{"formula": "KI3 (potassium triiodide)", "sg": "#62", "case": "element: K", "xc": "r²SCAN, harmonic", "r2SCAN rms vibrational amplitude of K per Cartesian direction at 298 K [Å]": 0.271}